Computed values

hydroxylated α-cristobalite SiO₂(101) (single silanols, 4.9 OH/nm²), N atom (in C6H18N3Sn; bonded to 2 C and Sn; accepting an H bond from O; one of 2 alike) of the adsorbed product of the step O-H* + Sn(NMe2)4 → O-Sn(NMe2)3* + HNMe2, adsorbate coverage of 0.61 per nm²
functional: r2SCAN ΔSCF on r2SCAN+rVV10 geometries
remark: its lab check passed, but had no case like this; the product may have lower forms
binding energy Eb of the nitrogen 1s level with respect to the vacuum level of the surface without adsorbates (calibrated to one measured line): 404.69 eV

amorphous Si3N4 with 4.3 NH2 and 4.3 NH per nm², surface N atom (bonded to H and Si, and to Hf of the adsorbate; 0.8 Å below the adsorbate-free surface's top heavy atom) beside the adsorbed product of the step N-H* + Hf(NMe2)4 → N-Hf(NMe2)3* + HNMe2, coverage 0.86 per nm²
functional: HSE06 ΔSCF on r2SCAN+rVV10 geometries
remark: its lab check passed, but had no case like this; one small patch, and a learned potential made the glass; the surface is metastable, as it has a lower form; the product may have lower forms
binding energy Eb of the nitrogen 1s level with respect to the vacuum level of the surface without adsorbates (calibrated to one measured line): 401.15 eV
XPS chemical shift of N 1s from the substrate component: 0.07 eV

AlN(10-10), with one NH2 on each top Al and one H on each top N, surface N atom (bonded to 3 Al, and to Al of the adsorbate; 1.6 Å below the adsorbate-free surface's top heavy atom) beside the adsorbed product of the step N-H* + N-AlMe2* → (N)2AlMe* + CH4 (earlier: AlMe3 monomer binds at N-H and loses Me as CH4), coverage 1.08 per nm²
functional: HSE06 ΔSCF on r2SCAN+rVV10 geometries
remark: its lab check passed, but had no case like this; the product may have lower forms
binding energy Eb of the nitrogen 1s level with respect to the vacuum level of the surface without adsorbates (calibrated to one measured line): 401.06 eV
XPS chemical shift of N 1s from the substrate component: 0.12 eV

amorphous HfO₂ surface with OH at an areal density of 6.7 nm⁻², N atom (in C8H25HfN4; bonded to H, 2 C and Hf; donating an H bond to O) of reacted Hf(NMe2)4 (turned into C8H25HfN4 (with H from the slab, on Hf and O)), adsorbate coverage of 0.84 per nm²
functional: PBEsol ΔSCF on r2SCAN+rVV10 geometries
remark: its lab check passed, but had no case like this; one small patch, and a learned potential made the glass; other products may be lower
binding energy Eb of the nitrogen 1s level with respect to the vacuum level of the surface without adsorbates (calibrated to one measured line): 404.43 eV

half-monolayer (2×1) phase of O in triply coordinated sites on Mo(110), N atom (bonded to 2 H and N, and to Mo of the surface; one of 2 alike) of intact adsorbed N2H4, adsorbate coverage of 0.89 per nm²
functional: RPBE ΔSCF on r2SCAN+rVV10 geometries
N 1s core-level binding energy (CLBE, Fermi-level reference, aligned to one measured peak): 401.15 eV

Ru(0001) with 1 ML of H in fcc sites, N atom (in NH3; bonded to 3 H, and to Ru of the surface) of reacted NH2 (turned into NH3 (with H from the slab, on Ru)), adsorbate coverage of 0.99 per nm²
functional: RPBE ΔSCF on r2SCAN+rVV10 geometries
remark: other products may be lower
N 1s core-level binding energy (CLBE, Fermi-level reference, aligned to one measured peak): 399.95 eV